PBE+D3(BJ) run on S3 Se1 W2 in C2/m, nanosheet, 1 layer thick (remark: doubtful) finished: electron affinity = 3.46 eV
DFT-HSE06 run on Al1 B1 N2, nanosheet finished: electron affinity = 1.65 eV
DFT-PBE run on θ-Al2O3 in C2/m, (001) surface, 22.0 Å film finished: electron affinity = 3.72 eV [experimental value: Al2O3 (phase not stated): electron affinity 1 eV]
DFT-PBEsol run on gold thallium iodide AuTlI4 in P21/c, nanosheet, 1 layer thick finished: electron affinity = 5.26 eV
PBE+D3(BJ) run on S3 Sb4 Te3 in Cm, nanosheet, 1 layer thick (remark: doubtful) finished: electron affinity = 4.90 eV
DFT-PBE run on germanium monosulfide, nanosheet finished: electron affinity = 3.35 eV
DFT-PBE run on Cl1 Cs1 I1 Rb1 in R3m, (11-20)-oriented surface, 7.7 Å thin film finished: electron affinity = 1.72 eV
PBEsol+D3(BJ) run on As1 Cl2 P1 Sn2 in Pm, nanosheet, 2 ML (remark: doubtful) finished: electron affinity = 4.03 eV